Calculated properties

Formula  Symmetry  Functional  La 5d orbital occupancy per atom  Centroid of the occupied La 5d PDOS (E_F = 0) [eV]  La 4f orbital occupancy per atom  Centroid of the occupied La 4f PDOS (E_F = 0) [eV]  Si 3p orbital occupancy per atom  Centroid of the occupied Si 3p PDOS (E_F = 0) [eV]
Mg6La2Si3  No. 189  r²SCAN  2.5  -2.09  0.2  -1.47  3.9  -2.36